Calculated properties

compound & case & functional & remark & result \\
\hline
SiH$_3$CH$_3$* dissociation to CH$_3$* and SiH$_3$* on the Si-terminated NbSi$_2$(10$\bar{1}$2) surface at a precoverage of 5.2 I nm⁻² & 1.53 nm² cell & rev-vdW-DF2 & this method missed its lab check on clean surfaces' barriers; the surface itself rearranges; an adsorbed state may be short-lived; the layer rearranges into a higher form than its reference, and a lower one may exist; a lower path, on which other bonds change too, may exist & barrier height from the adsorbed reactant to the transition state 1.86 eV \\
the reaction Ru(CO)4* → Ru(CO)3* + CO* on Ru/Si-terminated CsCl-type RuSi(110) precovered with 5.1 Cl per nm² & 0.97 nm² cell & optB88-vdW//rev-vdW-DF2 & the same calculation in rev-vdW-DF2 missed its lab check on clean surfaces' barriers; the layer rearranges into a higher form than its reference, and a lower one may exist; the barrier may be too high, as the path starts above the reactants' lowest state; the saddle has no imaginary mode on a rigid slab & barrier height from the adsorbed reactant to the transition state 0.75 eV \\
CH$_3$CH$_2$CHC(ads) → CH$_3$CHCHC(ads) + H(ads) on Al/Cu-terminated η2-CuAl(001) in the b < c < a axis setting & - & rev-vdW-DF2 & this method missed its lab check & barrier height from the adsorbed reactant to the transition state 1.07 eV \\
reaction Ni(iPr-amd)2* → Ni(CH$_3$CH(CH$_3$)NC(CH$_3$)NC(CH$_3$)CH$_3$)(iPr-amd)* + H* on Al/Ni-terminated NiAl(110) precovered with 3.0 C$_2$H$_5$ per nm² & 1.64 nm² cell, iPr-amd: N,N'-diisopropylacetamidinate & RPBE//rev-vdW-DF2 & the reactant is unbound in this method, so this means little & barrier height from the adsorbed reactant to the transition state 0.08 eV \\
dissociation of adsorbed SiH$_2$Cl$_2$ into adsorbed SiH$_2$Cl and Cl on the Co-covered, Si-terminated CoSi$_2$(111) surface (5.4 Co nm⁻²) & 1.12 nm² cell & optB88-vdW//rev-vdW-DF2 & the same calculation in rev-vdW-DF2 missed its lab check on clean surfaces' barriers; an adsorbed state may be short-lived; it may split as it lands; the barrier may be far too high, as the path may not begin at the reactant's lowest pose; the program warned about an electronic state & barrier height from the adsorbed reactant to the transition state 1.70 eV \\
Pt(111)-mediated conversion of the SiOC(CH$_3$)(CHC(CH$_3$)(O)) adsorbate to acetylacetonate and Si adspecies & acac: acetylacetonate & optB88-vdW//rev-vdW-DF2 & the same calculation in rev-vdW-DF2 missed its lab check & barrier height from the adsorbed reactant to the transition state 0.88 eV \\
reaction C6H6* → cyclo[CCHCHCHCHCH]* + H* on Mo/Si-terminated tetragonal MoSi2(110) & - & RPBE//rev-vdW-DF2 & the reactant is unbound in this method, so this means little & barrier height from the adsorbed reactant to the transition state 1.22 eV \\
H$_2$* dissociation to 2 H* on tetragonal-phase WSi$_2$(112) (Si-terminated, 12.1 O/nm² precoverage) & 1.24 nm² cell & optB88-vdW//rev-vdW-DF2 & the same calculation in rev-vdW-DF2 missed its lab check on clean surfaces' barriers; the surface itself rearranges; the barrier may be too high, as the path starts above the reactants' lowest state; the layer rearranges into a higher form than its reference, and a lower one may exist; may include a further rebuilding of the surface & barrier height from the adsorbed reactant to the transition state 1.00 eV \\
HCOOH* → HCOO* + H* on Mo(110) precovered with 1.7 C$_6$H$_6$/nm² & 1.75 nm² cell & RPBE//rev-vdW-DF2 & - & barrier height from the adsorbed reactant to the transition state 0.54 eV; reverse reaction barrier with respect to separately adsorbed products 1.50 eV \\
the reaction AlH(CH3)2* → AlH(CH3)* + CH3* on Al-terminated γ-TiAl(110) precovered with 10.2 CH3 per nm² & 1.37 nm² cell & rev-vdW-DF2 & this method missed its lab check on clean surfaces' barriers; the surface itself rearranges; an adsorbed state may be short-lived; it may split as it lands; the layer has a lower arrangement that the search missed; the layer rearranges into a higher form than its reference, and a lower one may exist; may include a further rebuilding of the surface & barrier height from the adsorbed reactant to the transition state 2.96 eV \\
the reaction WI2* → WI* + I* on W(110) & - & rev-vdW-DF2 & this method missed its lab check; a bond is so stretched that an adsorbate may be little more than its pieces; the barrier may be too low, as DFT didn't follow the whole path; the top lies below the separated reactants or products & barrier height from the adsorbed reactant to the transition state 0.14 eV \\
the reaction Hf(N(CH3)2)3(NH3)* → Hf(N(CH3)2)2(NH3)* + N(CH3)2* on Hf/N-terminated HfN(100) & - & rev-vdW-DF2 & this method missed its lab check & barrier height from the adsorbed reactant to the transition state 0.66 eV \\
O-transfer step from adsorbed CCHCHCO to the Ir(100) surface, CCHCHCO* → CCHCHC* + O* & - & RPBE//rev-vdW-DF2 & - & barrier height from the adsorbed reactant to the transition state 1.36 eV \\
Ni(CH$_2$CHCH)* ⟶ Ni* + CH$_2$CHCH* dissociation on the Al-terminated (10$\bar{1}$1) facet of Ni$_2$Al$_3$ & - & RPBE//rev-vdW-DF2 & - & barrier height from the adsorbed reactant to the transition state 0.53 eV \\
the reaction CHOH* → COH* + H* on Al-terminated D023-ZrAl3(110) & - & optB88-vdW//rev-vdW-DF2 & the same calculation in rev-vdW-DF2 missed its lab check & barrier height from the adsorbed reactant to the transition state 1.13 eV \\
dissociation of adsorbed Al(CH$_3$)$_2$Cl into adsorbed Al(CH$_3$)$_2$ and Cl on the Br-covered, Al-terminated Al$_3$Ta(110) surface (7.2 Br nm⁻²) & 1.4 nm² cell & rev-vdW-DF2 & this method missed its lab check on clean surfaces' barriers; the surface itself rearranges; the layer rearranges into a lower form than its reference; the layer has a lower arrangement that the search missed; counts from the reactant's rearranged layer; may include a further rebuilding of the surface & barrier height from the adsorbed reactant to the transition state 0.61 eV \\